Calculated properties

Q³ α-cristobalite SiO2(101) surface (4.9 SiOH nm⁻²), band of the antisymmetric Si-O stretch of O bonded to two Si (one mode per cell) at the reacting site before the step O-SiMe3* + SiH(NMe2)3 → O-SiH(NMe2)2* + SiMe3(NMe2) (earlier: SiMe3(NMe2) binds at O-H and loses NMe2 as HNMe2), 1.6 nm² per periodic cell by rev-vdW-DF2 (remark: such values missed their lab check in r2SCAN+rVV10) => wave number (harmonic) 1041 cm^-1
HfO2 (amorphous, 6.7 surface OH per nm²), surface Hf atom (bonded to 5 O, and to O of the adsorbate; 2.9 Å below the adsorbate-free surface's top heavy atom) beside intact adsorbed Ti(OMe)4, 0.84 nm⁻² coverage by PBEsol ΔSCF on r2SCAN+rVV10 geometries (remark: its lab check passed, but had no case like this; one small patch, and a learned potential made the glass; its calibration, in a metal, may not carry over; a bond of the surface opens; less sure for a transition metal in a compound) => BE(Hf 4f7/2) relative to E_vac of the surface prior to adsorption (single-line experimental calibration) 20.45 eV